crystal, space group, system, functional, remark, result
monoclinic HfO2, -, "rhenium-on-hafnium substitution (Re_Hf), lowest-energy structure taken separately for each charge", r2SCAN, not checked against measurements, "relaxation volume (charge -1, Fermi level at the valence band top) 2.6 Å³; relaxation volume (charge -1, Fermi level at the conduction band bottom) 1.7 Å³"
3C-SiC, F-43m, "interstitial Mg, in the lowest form on its migration path", r2SCAN, not checked against measurements, "relaxation volume (charge +2, Fermi level at the valence band top) 13.6 Å³; relaxation volume (charge +2, Fermi level at the conduction band bottom) 12.7 Å³"
diamond cubic Si, -, "substitutional copper atom (Cu_Si), lowest-energy structure taken separately for each charge", HSE06, the spin is unsure, "relaxation volume (charge +1, Fermi level at the valence band top) -2.8 Å³; relaxation volume (charge +1, Fermi level at the conduction band bottom) -5.6 Å³; slope of the formation energy with tensile biaxial strain in the (001) plane (charge +1, Fermi level at the valence band top, minimum over orientations) -67 meV/%; slope of the formation energy with tensile biaxial strain in the (001) plane (charge +1, Fermi level at the valence band top, maximum over orientations) 197 meV/%; slope of the formation energy with tensile strain under uniaxial stress along [110] (charge +1, Fermi level at the valence band top, minimum over orientations) -31 meV/%; slope of the formation energy with tensile strain under uniaxial stress along [110] (charge +1, Fermi level at the valence band top, maximum over orientations) 92 meV/%"